DFT results

| crystal | space group | case | functional | remark | ¹⁷⁷Hf Fermi contact hyperfine interaction [MHz] | ¹⁷⁷Hf anisotropic hyperfine parameter b (A∥ = a + 2b) [MHz] |
|---|---|---|---|---|---|---|
| monoclinic HfO$_{2}$ | - | In dopant on a Hf site neighboring a Nb dopant on a Hf site, charge -1, spin 1/2, about C1 symmetry, nucleus: Hf with 7 O at 2.05 to 2.25 Å, 3.3 Å from the atom with the most spin | PBEsol on HSE06 geometries | hardly checked against measurements for such a metal; the isotropic part lacks core polarization | 11.1 | 0.27 |
| ZrHfO$_{4}$ | Pc | Mn dopant on a Hf site, polar orthorhombic phase, Hf and Zr in alternate (001) planes, charge +1, spin 2, about C1 symmetry, nucleus: Hf with 7 O at 2.02 to 2.35 Å, 3.32 Å from the atom with the most spin | DFT-HSE06 | hardly checked against measurements for such a metal; a state with opposed spins is lower; the ground state is unsure; the isotropic part lacks core polarization | 2.66 | 0.26 |